- a-InGaZnO4 at a low density of 5.53 g/cm³, In atom (bonded to 6 O; 2.69 Å from the defect) at interstitial H (charge +1; as a hydroxyl; nearest metals Zn at 2.4 Å, Zn at 2.4 Å, Zn at 2.4 Å, Ga at 2.4 Å and In at 2.7 Å): HSE06 on r2SCAN geometries (remark: such values missed their lab check, which had only other elements; a learned potential made the glass) QCC C_Q for In-115 234 MHz